Calculated properties

compound; system; functional; remark; Γ-valley energy relative to the conduction band minimum in the undoped host [eV]; change in Γ-valley energy upon doping, measured from the conduction band edge [eV]; EC at 0.94 of ΓM minus E_CBM (undoped host) [eV]; change in the conduction valley energy at 0.94 of the Γ→M path relative to the band edge due to doping [eV]
crystalline GaAlAs₂ (P-4m2) with 3.4×10²⁰ cm⁻³ of Zn impurities at 3.12% Ga-site occupancy; chemically ordered alloy, periodic neutral impurities, r2SCAN lattice of the undoped host, spin-orbit coupling neglected; DFT (r2SCAN); not checked against measurements; 0.074; -0.002; 0.304; -0.007
cadmium-doped GaAlAs₂ (P-4m2) with [Cd_Ga] = 1.4×10²¹ cm⁻³ (12.5% of that sublattice); chemically ordered alloy, periodic neutral impurities, r2SCAN lattice of the undoped host, spin-orbit coupling neglected; TASK on r²SCAN geometries; not checked against measurements; 0.159; 0.029; 0.352; -0.076